Calculated properties

## Cu1 Mg1 O10 Se2 Te2 (P-1)
r2SCAN+U+rVV10 results
energy of formation: -1.26 eV per atom

## Pd15 Te4 (P213), no spin
DFT-r2SCAN results
energy of formation: -0.21 eV per atom

## Li2 Na1 Sb1 (Fm-3m)
DFT-HSE06 results
energy of formation: -0.67 eV per atom

## Ca2FeIr5B2 (P4/mbm)
DFT-r2SCAN results
energy of formation: -0.48 eV per atom

## Mn1 O48 V16 Zn7 (C2/m)
DFT-r2SCAN results
energy of formation: -2.35 eV per atom

## Ca1 In2 Te4 (R-3m)
r2SCAN+rVV10 results
energy of formation: -0.81 eV per atom

## S2 Sc3 Se1 (Immm)
DFT-r2SCAN results
energy of formation: -2.00 eV per atom

## N2 Ni1 Th1 (P4/mmm)
DFT-r2SCAN results
energy of formation: -1.06 eV per atom